DFT results

LAK run on CoCuAl2 (P4/mmm), +3% uniaxial strain along [001] finished: net spin moment = 0.15 μB per atom
GGA-PBEsol run on InAl2 (I4/mmm, No. 139) finished: cell parameter a = 3.042 Å, lattice constant c = 12.57 Å, ρ = 4.818 g/cm^3, mean nearest-neighbor separation = 2.887 Å, shortest In–neighbor distance in the first coordination shell = 3.042 Å, longest center-to-vertex distance in the In coordination polyhedron = 3.105 Å
MACE-MPA-0 (machine-learned potential) run on cubic tungsten trioxide, [110] axis strained uniaxially by -3% finished: energy difference ΔE with respect to the unstrained lattice = 8.230 meV per atom, tension-positive uniaxial stress = -5.945 GPa
PBE+U run on ABW-type CsFeSiO4 finished: formation energy per atom = -2.52 eV per atom